Computed values

| Crystal | Case | Theory | Remark | Thermodynamic threshold energy at 0 K [eV] |
|---|---|---|---|---|
| the gas-phase dissociative ionization e⁻ + CH2CN → CHCN + H⁺ + 2 e⁻ | parent molecule: cyanomethyl radical | B2GP-PLYP-D3(BJ)//ωB97X-D3(BJ) | not checked against measurements; spin-contaminated | 18.03 |
| gas-phase dissociative ionization e⁻ + HfI(NMe2)2 → HfI(NMe2)⁺ + NMe2 + 2 e⁻ | - | PBE0-D3(BJ)//ωB97X-D3(BJ) | not checked against measurements | 10.30 |
| the gas-phase dissociative electron attachment e⁻ + MoCp(OMe) → Mo(OMe)⁻ + Cp | - | PBE0-D3(BJ)//ωB97X-D3(BJ) | not checked against measurements | 3.56 |
| the gas-phase dissociative ionization e⁻ + SbH2(SiH3) → SbH(SiH3)⁺ (rearranged) + H + 2 e⁻ | - | PBE0-D3(BJ)//ωB97X-D3(BJ) | not checked against measurements | 10.80 |
| the gas-phase dissociative ionization e⁻ + In(O2CH)2 → In(O2CH) + O2CH⁺ (rearranged) + 2 e⁻ | - | ωB97M-V//ωB97X-D3(BJ) | not checked against measurements | 9.67 |
| gas-phase reaction e + TaF3(OH) → TaF2(OH) + F⁺ + 2e | - | ωB97M-V//ωB97X-D3(BJ) | not checked against measurements | 23.09 |
| capture of a free electron by vapor-phase NiF(OH) with dissociation to NiF⁻ + OH | - | PBE0-D3(BJ)//ωB97X-D3(BJ) | not checked against measurements; a ground state's spin is unsure | 2.63 |
| gas-phase negative ion formation via e⁻ + TeO2Cl2 → TeO2Cl⁻ + Cl | - | PBE0-D3(BJ)//ωB97X-D3(BJ) | not checked against measurements | -2.12 |
| electron-impact cracking of RuO2F2 gas to RuO2F⁺ + F + 2e⁻ | - | r2SCAN-D4//ωB97X-D3(BJ) | not checked against measurements; the double hybrid and the other functionals disagree; a ground state's spin is unsure | 13.95 |
| gas-phase dissociative ionization e⁻ + AlCl(OMe) → Al(OMe)⁺ + Cl + 2 e⁻ | - | ωB97M-V//ωB97X-D3(BJ) | not checked against measurements | 11.65 |
| the gas-phase dissociative electron attachment e⁻ + AlH(CF3) → AlH + CF3⁻ | - | CCSD(T)//ωB97X-D3(BJ) | not checked against measurements | 0.10 |
| gas-phase dissociative electron attachment e⁻ + MoCl3(PMe3) → MoCl3⁻ + PMe3 | - | PBE0-D3(BJ)//ωB97X-D3(BJ) | not checked against measurements; a ground state's spin is unsure | -0.83 |